DFT results

formula & symmetry & case & functional & A_iso(¹³C) [MHz] & anisotropic ¹³C HFC A_aniso (A∥ = A_iso + 2A_aniso) [MHz] & integrated spin magnetization in the atom's Voronoi volume [electrons] \\
\hline
cubic diamond (carbon) & - & Al-Be pair (Al_C–Be_C), charge 0, spin 1/2, about Cs symmetry, nucleus: C with 4 C at 1.50 to 1.55 Å, 1.5 Å from the atom with the most spin & DD-PBE0 on HSE06 geometries & -11.7 & 1.45 & 0.002 \\
3C-silicon carbide & F-43m, no. 216 & Fe-for-Si substitution (Fe_Si), 3C polytype, charge -1, spin 5/2, about Td symmetry, nucleus: C with 3 Si at 1.85 Å and 1 Fe at 2.00 Å, 2.0 Å from the atom with the most spin, mean of 4 alike & DD-PBE0 on HSE06 geometries & 2.70 & 2.90 & 0.159 \\